Computed values

Task: estimate the r2SCAN result for a hcp cobalt(10-11) slab (space group P6_3/mmc) (Co termination above Co).
Answer: surface energy γ 2.49 J/m2
Measurements on Co (β (HCP), P63/mmc) find a mean surface energy of 2.1 J/m².

Q: What does r2SCAN give for the (001) surface of YPtZn (space group Pnma) (ending in Zn over Pt)?
A: The workfunction is 4.11 eV.